First-principles data

SG4 run on SbNbO4 (Cmc21), +1.6% biaxial strain in the (001) plane, other dimensions held finished: theoretical minimum direct band gap = 2.354 eV [experiment: unstrained SbNbO4 (Pna21): band gap = 3.1 eV (powder)]